DFT results

ordered WS1.5Se0.5 [P3m1, No. 156]; PBE+D3(BJ); atomic volume: 18.0 Å3/atom
ordered Si2.5Ge0.5P4 [Pm, No. 6]; PBEsol; atomic volume: 19.8 Å3/atom